DFT results

formula & theory & formation energy [eV per atom] \\
\hline
monoclinic BiO$_4$V & GGA-PBEsol & -2.02 \\